formula	system	method	remark	energy with respect to 0.875 SrTiO3 + 0.125 CaZrO3 in their perovskite phases [meV per formula unit]
perovskite SrTiO3 with 1 Ca for Sr and 1 Zr for Ti in 8 formula units	one quasi-random cell, stress-free	HSE06 on r2SCAN+rVV10 geometries	not checked against measurements; the perovskite cell's tilts and polarity may come from its cation order	69.9